Calculated properties

| compound | symmetry | system | functional | remark | result |
|---|---|---|---|---|---|
| an NbOI2-type monolayer of TaOCl2 | - | in a form with no polar shift, on its own relaxed lattice | r2SCAN+rVV10 | not checked against measurements; it has no polar well | ΔE relative to the polar phase 0.0 meV per 8-atom cell |
| Mo(110)-(2×1) with 0.5 ML of O in threefold hollow sites | - | C atom (bonded to 3 H and N; one of 2 alike) of intact adsorbed SiH3(NMe2), coverage = 0.89/nm2 | r2SCAN ΔSCF on r2SCAN+rVV10 geometries | its lab check passed, but had no case like this; at best metastable, as a reacted form is lower; the hole is probably overscreened in this small cell | C 1s core-level binding energy (CLBE, Fermi-level reference, aligned to one measured peak) 285.73 eV |
| t-ZrO2 (101) slab in vacuum (P42/nmc, 6 cation layers) | - | indices referred to a 3.6 × 3.6 × 5.2 Å cell, clean surfaces, 1 Ba substituting for Zr and 1 O vacancy per 45 Å² surface cell, dopants in the second cation layer from the surface | one-shot HSE06 on r2SCAN+rVV10 orbitals and geometries | not checked against measurements; the k-mesh can miss a band edge | ionization energy of the surface near the dopants 7.34 eV; ionization energy I of the face farther from the dopants 7.90 eV; χ (dopant-side surface) 2.06 eV; electron affinity (EA) at the face farther from the dopants 2.62 eV; calculated band gap (counting any surface states) 5.28 eV |
| In-Ga-Zn oxide (amorphous, 3:2:1 metal atomic ratio) | - | In atom (bonded to 6 O at 2.11 to 2.23 Å), quenched sample no. 5, free of defects | r2SCAN with semicore states | such values missed their lab check, which had only other elements; a learned potential made the glass; the sign means little, as η is near 1 | ¹¹⁵In nuclear quadrupole coupling constant (C_Q) 67 MHz |
| 4H-silicon carbide | P63mc | Pt atom occupying a Si lattice site (Pt_Si), 4H polytype, charge -1, spin 3/2, on the hexagonal site of Si, about C3v symmetry, nucleus: Pt with 4 C at 2.07 to 2.09 Å, part of the defect and with the most spin | PBEsol on HSE06 geometries | transition-metal guests' couplings missed their lab check; much of the isotropic part may be the PAW potential's error; the orbital term is left out, and may be large | isotropic hfcc for ¹⁹⁵Pt -254 MHz |
| monoclinic gallium(III) oxide | - | W atom occupying a Ga lattice site (W_Ga), charge +1, spin 1, on the Ga site with 6 O at a mean 2.00 Å, about C1 symmetry, nucleus: O with 2 Ga at 1.84 to 1.95 Å and 1 W at 2.04 Å, 2.04 Å from the atom with the most spin | DD-PBE0 on HSE06 geometries | - | isotropic hyperfine interaction with the oxygen-17 nucleus -1.74 MHz; anisotropic ¹⁷O hyperfine coupling constant b (A∥ = a + 2b) -3.82 MHz; nuclear quadrupole coupling constant of ¹⁷O 4.89 MHz; integrated spin magnetization in the atom's Voronoi volume 0.102 electrons |
| CdMg3Te4 | P-43m | Nb atom occupying a Cd lattice site (Nb_Cd), alloy with ordered site occupancies | DD-RSH-CAM | - | 300 K emission peak width (FWHM) for capture of a VBM hole by the 0 charge state 0.31 eV |
| NH2O⁻-induced Si–H bond rupture in Si(SiH3)F2-H (a molecular model of silicon) in aqueous media | - | 3 additional explicit water molecules, 1 M etchant, associative pathway, not the lowest path found | DLPNO-CCSD(T)/CBS//B3LYP-D4 plus ωB97M-V/SMD solvation | this method missed its lab check; rough, as a constrained structure stands in for a saddle | overall free-energy barrier ΔG‡ (25 °C, largest climb from the reactants or any earlier minimum) 67.7 kJ/mol |
| zirconium nitride | Fm-3m | constant hydrostatic P = 4 GPa, tension ∥ [111], other σij relaxed, σ and ε referenced to the state under P alone | r2SCAN | past the first instability in r2SCAN | true stress in tension at 22.5% strain 70.5 GPa; true stress in tension at 25% strain 76.5 GPa; true stress in tension at 27.5% strain 81.9 GPa; true stress in tension at 30% strain 86.7 GPa; true stress in tension at 32.5% strain 90.9 GPa; true stress in tension at 35% strain 94.5 GPa |
| a free-standing (0001) film of 7 cation layers cut from wurtzite (P63mc) GaN | - | 2×2 cell, with 3 × (OH⁻ added on the positive face and H⁺ added on the negative face), doped with 1 Al for Ga per 35 Å² cell, dopants in the outermost cation layer at the polarization's negative face | LDA on r2SCAN+rVV10 geometries | not checked against measurements; sensitive to the arrangement of H | vacuum-level step change ΔΔE_vac (doped minus undoped, positive minus negative side of the polarisation) 0.10 eV |
| short-circuited Ir(111)/Hf0.5Zr0.5O2(111)/Ir(111) capacitor with the film in the ferroelectric Pca2_1 phase | - | 6 cation planes thick, ordered alloy, fcc Ir strained to fit the film, abrupt single-domain model, polarization counted from cubic fluorite, with 1/2 N added for each outermost cation at its top interface, polarized toward the top interface | LDA on r2SCAN+rVV10 geometries | the same calculation in HSE06 missed its lab check | electron injection barrier at the electrode from which the polarization points away 1.79 eV; electron SBH at the interface on the head side of the polarization vector 1.94 eV; depth of the valence-band maximum below the electrode Fermi level (P away from the interface) 2.18 eV; p-type Schottky barrier with polarisation pointing towards the interface 2.03 eV |
| the reaction Al(CH3)3* + NiCl2* → Al(CH3)3Cl* + NiCl* on Ni(111) | - | - | r2SCAN+rVV10//rev-vdW-DF2 | this method puts whole depositions too far uphill; a bond is so stretched that an adsorbate may be little more than its pieces | reaction energy at infinite separation of the adsorbed species 0.12 eV |